Simulation summary

[r2SCAN, from the optical spectrum] Li2BaY4Te6 (R3m): plasma energy of the free electrons = 2.90 eV
[r2SCAN] As2Se3 (P21), carriers: holes, per-atom: 0.1: superconducting temperature with 0.1 holes per atom in r2SCAN = 7.3 K, superconducting temperature by anisotropic theory with 0.1 holes per atom in r2SCAN = 7.7 K, electron-phonon coupling λ with 0.1 holes per atom in r2SCAN = 1.33, logarithmic mean energy of the phonons that couple with 0.1 holes per atom in r2SCAN = 5.9 meV
[r2SCAN] Ba2BiAlO6 (R-3m): formation energy = -2.42 eV per atom
[HSE06] TlGaO2 (Ima2), carriers: electrons: least vertical distance from the electrons' band to the next, near its edge, in HSE06 = 1.35 eV, least vertical distance from the electrons' band to the next, near its edge, in HSE06, up to 5 eV = 1.35 eV
[r2SCAN] K3LiTe (P-6m2): bulk modulus = 8 GPa
[PBEsol with the coupling to phonons] RhGa5 (I4/mcm): Sommerfeld coefficient γ = 8.62 mJ/(mol K²)
[r2SCAN] YZr2Co2NiSb3 (P3m1): theoretical band gap = 0.94 eV
[r2SCAN] Mo2C8O2NCl2F2 (Amm2): width of the clear window above the lowest plasmon = 0.47 eV, width of the hyperbolic range of photon energy = 2.16 eV, chroma C* = 35, lightness L* = 62, redness a* = 4, yellowness b* = 35
[r2SCAN] ordered Ge0.2Si0.8C (121) surface (I-4) (remark: may be polar): surface energy = 3.56 J/m²
[r2SCAN] CsRbHfWB2O9 (Cc): volume = 18.6 Å³ per atom
[PBEsol] fluorite-type PrH2: energy to lift an f electron into the empty bands, in the Hubbard-I limit = 3.8 eV
[r2SCAN] LiY2Mg2AlB12 (Pnma): density = 3.62 g/cm³, energy above competing phases = 11 meV/atom, cohesive energy = 5.50 eV/atom, states at Fermi level = 0.11 per eV per atom
[r2SCAN] Na2Co2GeO6 (C2/m), temperature: 300: lattice thermal conductivity along c at 300 K by the Boltzmann equation in r2SCAN = 6.21 W/(m K)
[r2SCAN] RbBiMo2O8 (P21/c): bulk modulus = 43 GPa
[r2SCAN+U] Fe6O7 (P21/c): density = 5.59 g/cm³, energy above competing phases = 59 meV/atom
[Boltzmann equation in r2SCAN+rVV10] 3R-WS2 (R3m), temperature: 300: mean lattice thermal conductivity in r2SCAN with dispersion forces at 300 K = 132.8 W/(m K), lattice thermal conductivity in its worst direction at 300 K by the Boltzmann equation in r2SCAN = 2.67 W/(m K), ratio of the best direction's lattice thermal conductivity to the worst's at 300 K by the Boltzmann equation in r2SCAN = 74.13, mean width of the phonons, as a share of their frequency, at 300 K by the Boltzmann equation in r2SCAN = 0.14 %, share of the lattice thermal conductivity that is tunnelling between modes at 300 K by the Boltzmann equation in r2SCAN = 0.02 %; vs expt.: WS2 (P63/mmc): thermal conductivity 53 W/(m K) (bilayer)
[r2SCAN, from the Fermi surface] MgAu3 (Pm-3m): mean plasma frequency = 8.51 eV
[r2SCAN] Nb8V2Tc4O7 (P4/mmm): theoretical band gap = 0.00 eV
[derived from AMSET without the carriers' screening of phonons (r2SCAN's bands fitted to HSE06's, with spin-orbit coupling), and from the phonons' Boltzmann equation (r2SCAN)] Cs4HgGa12Sb6P4 (I-42m): peak figure of merit with electrons at 900 K for the lattice scaled from 300 K = 2.75
[HSE06] Pt2SnO6 (C2/m): volume = 11.7 Å³ per atom
[r2SCAN] CuBe2GaSe4 (I-42m): lattice thermal conductivity in its best direction at 300 K by the Boltzmann equation in r2SCAN = 17.82 W/(m K)
[r2SCAN] Ca4TlPb3 (R-3m): width of the hyperbolic range of photon energy = 0.00 eV, chroma C* = 25, lightness L* = 84, redness a* = 1, yellowness b* = 25, least plasma energy over polarisations = 6.50 eV
[r2SCAN] YScMg2 (R-3m) (remark: the magnetic order is undecided): magnetic moment = 0.00 μB per atom
[Boltzmann equation in the hybrid HSE06] Sr2LaAgHf2Zr2O12 (P1), temperature: 300: mean lattice thermal conductivity at 300 K by the Boltzmann equation in HSE06 = 2.08 W/(m K), lattice thermal conductivity in its worst direction at 300 K by the Boltzmann equation in HSE06 = 1.96 W/(m K), ratio of the best direction's lattice thermal conductivity to the worst's at 300 K by the Boltzmann equation in HSE06 = 1.16, mean width of the phonons, as a share of their frequency, in HSE06 at 300 K = 3.4 %, share of the lattice thermal conductivity that is tunnelling between modes at 300 K by the Boltzmann equation in HSE06 = 26.73 %
[r2SCAN] Zr2Te (Pnma): density = 7.45 g/cm³, energy above competing phases = 1 meV/atom, cohesive energy = 5.29 eV/atom, states at Fermi level = 0.63 per eV per atom
[r2SCAN with the coupling to phonons] Zr6TiN6H2 (R3m): Sommerfeld coefficient γ in r2SCAN = 17.26 mJ/(mol K²)
[r2SCAN, from the Fermi surface] LiCu4Sn (F-43m): mean plasma frequency = 6.33 eV
[r2SCAN] Li2YZr2N4 (R-3m): bulk modulus = 170 GPa
[derived from AMSET without the carriers' screening of phonons (r2SCAN's bands fitted to HSE06's, with spin-orbit coupling), and from the phonons' Boltzmann equation (r2SCAN)] Rb4Zn6Ga4SnSb12 (I-43m), temperature: 300: peak figure of merit with holes at 600 K for the lattice scaled from 300 K = 0.89
[r2SCAN] CuCd2Se2I (P3m1): shear modulus = 14 GPa, Young's modulus = 39 GPa
[HSE06] Ge2Ta2O9 (R-3c): theoretical band gap = 5.16 eV
[r2SCAN] orthorhombic Co2P (001) surface: surface energy = 2.00 J/m²